First-principles data

Formula & Space group & Functional & Result \\
\hline
ZnBaSe$_{2}$ & Pmc2$_{1}$ & r2SCAN+rVV10 & electron effective mass along the a axis 0.17 m0; c-axis electron effective mass 0.41 m0; electron m* (∥ b) 1.1 m0 \\
Cs2MoBr2Cl4 & I4/mmm & r2SCAN+U+rVV10 & m$_{e}$* (∥ ab) 2.3 m0 \\
Ta$_{6}$Ba$_{11}$S$_{26}$ & P1 & r2SCAN+rVV10 & electron m* at 7° relative to the a axis 0.45 m0; electron effective mass at 7° from the b axis 0.54 m0; m$_{e}$* (2° from c*) 1.2 m0 \\
CrYO$_{3}$ & R$\bar{3}$c & r2SCAN+U & m$_{e}$* (∥ ab) 1.2 m0; c-axis electron effective mass 1.4 m0 \\
As$_{2}$P & C2/m & r2SCAN+rVV10 & electron m* (∥ b) 0.27 m0; m$_{e}$* (25° from c*) 0.34 m0; effective electron mass at 4° to the [10$\bar{1}$] direction 0.49 m0 \\
gamma-AlBaF$_{5}$ & P2$_{1}$ & DFT (r2SCAN) & electron m* (∥ b) 0.48 m0; effective electron mass at 3° to the [10$\bar{1}$] direction 0.54 m0; effective electron mass at 23° to the [101] direction 0.55 m0 \\
C16H13IN2O & P-1 & r2SCAN+rVV10 & electron m* at 19° relative to the a axis 12 m0; electron effective mass at 18° from the b axis 30 m0; m$_{e}$* (15° from c*) 35 m0 \\
CaC$_{2}$S$_{2}$O$_{6}$F$_{6}$ & R$\bar{3}$ & r2SCAN+rVV10 & m$_{e}$* (∥ ab) 0.71 m0; c-axis electron effective mass 2.1 m0 \\
U$_{3}$O$_{7}$F & Amm2 & r2SCAN+U & c-axis electron effective mass 2.6 m0; electron m* (∥ b) 23 m0 \\
Tl$_{2}$Cd$_{3}$Sb$_{3}$ & C2/m & r2SCAN+rVV10 & electron m* (∥ b) 0.076 m0; electron effective mass perpendicular to the ab plane 0.10 m0; electron effective mass along the a axis 0.17 m0 \\
CsSr2Cl5 & Immm & r2SCAN+rVV10 & electron effective mass along the a axis 0.64 m0; c-axis electron effective mass 0.84 m0; electron m* (∥ b) 0.92 m0 \\
WNaKS$_{4}$ & P2$_{1}$/m & r2SCAN+rVV10 & electron m* (∥ b) 0.57 m0; m$_{e}$* along [10$\bar{1}$] 1.2 m0; effective electron mass at 15° to the [101] direction 2.1 m0 \\
RbSeBr$_{3}$ & P1 & r2SCAN+rVV10 & electron effective mass at 4° from the b axis 0.36 m0; m$_{e}$* at 16° from c 2.5 m0; m$_{e}$* at 6° from the (100) plane normal 9.8 m0 \\
NiEuF$_{5}$ & C2/c & r2SCAN+U & electron effective mass m* parallel to the reciprocal axis a* 7.5 m0 \\
PaK$_{2}$Se$_{3}$ & C2/m & r2SCAN+rVV10 & effective electron mass at 5° to the [101] direction 10 m0; effective electron mass at 8° to the [10$\bar{1}$] direction 15 m0; electron m* (∥ b) 24 m0 \\
P2Se3 & P21/c & r2SCAN+rVV10 & electron m* (∥ b) 1.1 m0; effective electron mass at 34° to the [101] direction 1.2 m0; effective electron mass at 18° to the [10$\bar{1}$] direction 2.0 m0 \\